DFT results

intermetallic Zr$_8$Sn (I4/mmm, No. 139)
functional: PBEsol
average volume per atom: 22.0 Å³/atom

Ru$_8$Si$_9$Ge$_3$ (C2, No. 5)
functional: PBEsol
average volume per atom: 14.1 Å³/atom

SrCuGe (strontium copper germanide) (I4$_1$md, No. 109)
functional: PET-OMat-S (machine-learned potential)
average volume per atom: 23.5 Å³/atom

Co$_4$P$_4$Te$_3$Se (Pc, No. 7)
functional: r2SCAN
average volume per atom: 16.4 Å³/atom

Na$_3$WO$_3$F$_3$ (R3, No. 146)
functional: PBEsol
average volume per atom: 13.4 Å³/atom

TiTaCu (P4/nmm)
functional: MACE-MPA-0 (machine-learned potential)
average volume per atom: 15.7 Å³/atom

Sr$_4$N$_2$FBr (C2/m, No. 12)
functional: r2SCAN
average volume per atom: 21.7 Å³/atom

MnFe2Al3 (P2/m)
functional: PET-OMat-S (machine-learned potential)
average volume per atom: 12.2 Å³/atom

Ti$_3$Ru$_3$Ir$_2$PtSn$_3$ (Imm2, No. 44)
functional: SG4
average volume per atom: 15.4 Å³/atom

Ta3NbV2N3 (P1)
functional: r2SCAN
average volume per atom: 12.5 Å³/atom

Ge$_2$C$_3$ (Cm, No. 8)
functional: r2SCAN
average volume per atom: 10.7 Å³/atom

Zr4VN4 (I4/m)
functional: PET-OMat-S (machine-learned potential)
average volume per atom: 12.7 Å³/atom